Simulation summary

- Ca₃AsCl₃ [Pm3̄m, #221], Hᵢ: DD-RSH-CAM transition level ε(+1/−1) measured from the VBM 1.95 eV, transition level ε(+1/−1) measured down from the CBM 1.72 eV
- h-BN, Siᵢ, in the growth environment that most promotes this defect: r2SCAN+rVV10 with HSE06 band edges defect formation energy at mid-gap 6.45 eV
- NbLaNaKO₅ [P4/nmm, #129], Pm_Na: r2SCAN with HSE06 band edges free-to-bound emission linewidth at 300 K (hole capture in charge state +1) 0.63 eV
- Al₃AgAs₂Se₂ [P4̄m2, #115], V_Ag, in the growth environment that most promotes this defect: r2SCAN with HSE06 band edges (remark: further charges may be stable) defect formation energy at mid-gap 0.03 eV
- GaNi₇Ca₂P₃ [I4̄m2, #119], migration of the Ca interstitial, path: the easiest: r2SCAN on a learned potential's paths Em 0.66 eV
- BeSe [P42/mnm], (110) surface, ending in half a plane of Be2Se2 over Be, from the bulk band edges: DFT-HSE06 EA 2.71 eV
- TaBO₄ [I4₁/amd, #141], (1 1 2) surface, O termination above O and TaB: DFT-r2SCAN occupied surface-state level above the bulk VBM 0.24 eV, mean in-plane tensile surface stress 2.9 N/m
- wurtzite CdSe [P6₃mc, #186], In_Cd: DFT-HSE06 transition level ε(+1/0) measured from the VBM 1.57 eV, transition level ε(+1/0) measured down from the CBM 0.02 eV
- fergusonite TaLuO₄ [C2/c, #15], (1 1 0) surface, LuO termination above O, from the bulk band edges: DFT-r2SCAN EA 1.25 eV
- Si0.875Cr0.125Se2 [P21/c], random alloy: r2SCAN+rVV10 avg. NN spacing (Si–Se) 2.29 Å, avg. NN spacing (Cr–Se) 2.33 Å
- δ′-SrSiO₃ [P2₁/c, #14], P_Si, at (0.45, 0.65, 0.12) on a 4e lattice site: DD-RSH-CAM transition level ε(+1/−1) measured from the VBM 6.62 eV, transition level ε(+1/−1) measured down from the CBM 2.14 eV
- TmCo2B2C [I4/mmm], (112) surface, ending in B over TmCo2C: DFT-r2SCAN mean in-plane tensile surface stress 0.7 N/m